crystal; system; method; remark; reaction energy relative to isolated adsorbed species, without coadsorbate interactions [eV]
HCHO* → CH2* + O* on Ir(111) at a MeCp precoverage of 1.9 nm⁻²; 1.61 nm² cell; optB88-vdW//rev-vdW-DF2; "not checked against measurements; an adsorbed state may be short-lived"; -0.14
CHOH* → CH* + OH* on Rh(100); -; RPBE//rev-vdW-DF2; not checked against measurements; -0.76